PBEsol predicts that La₂PdCu (P4/mmm, tetragonal) has an energy of formation of -0.38 eV/atom. HSE06 predicts that LuSeH (P-6m2) has an energy of formation of -1.53 eV/atom. PBEsol predicts that SrSnV₂O₈ (P-3m1, trigonal) has an energy of formation of -2.42 eV/atom. PBEsol gives ZrTiV₂Pd₁₂ (I4/mmm, tetragonal) an energy of formation of -0.49 eV/atom.